DFT results

We ran GGA-PBE on Vac(Li)^0 in ordered Na0.5Li0.5NbO3 (space group #146) (relative to the pure elements, supercell of 40 atoms) (remark: doubtful: it includes the strain energy of another functional's geometry) and found that its defect formation energy is 4.98 eV.
When a nanosheet of CdCl2 (cadmium dichloride) (space group #115) (number of layers: 5) is calculated with DFT-LDA, the hole mass (harmonic mean over directions) is 0.836 m_e.
When an ordered Ga0.5Al0.5P(11-20) slab (space group #156) (thickness t = 5.7 Å) is calculated with DFT-LDA, the surface energy is 1.01 J/m2.
When a La5Ca(010) slab (space group #12) (thickness t = 5.6 Å) is calculated with PET-OMat-S (machine-learned potential), the surface energy is 0.73 J/m2.